Calculated properties

Formula, System, Theory, Remark, Fermi-referenced Ir 4f7/2 XPS binding energy calibrated to a single measured peak [eV], Iridium 4f7/2 core-electron binding energy shift (ΔCEBE) from the same level in the substrate [eV]
(2×2) phase of fcc-site O on Ir(111) at 1/4 ML coverage, "surface Ir atom (bonded to 9 Ir, and to C of the adsorbate; 1.1 Å below the adsorbate-free surface's top heavy atom) beside reacted CH2 (split into CH (on Ir and O) and H (on Ir)), coverage 0.98 per nm²", PBEsol ΔSCF on r2SCAN+rVV10 geometries, other products may be lower, 60.74, -0.07